the first transition state in the aqueous oxidation of the Si-Si bond of Si(OH)-Si at a corner of a ten-atom cage cut from silicon and capped with H, as on a (111) face (a cluster model of silicon) by H2O2 with F⁻, 3 further explicit waters, etchant at 1 mol/L, its parts already together, multistep oxidation; at this point: Si-O forms and H transfer by B3LYP-D4/C-PCM → distance between the central Si and the leaving Si 2.353 angstrom, magnitude of the imaginary wavenumber 140 cm-1, interatomic distance r(Si-O) for the developing bond 2.036 angstrom, angle between the incoming and leaving groups at the reaction center 88 °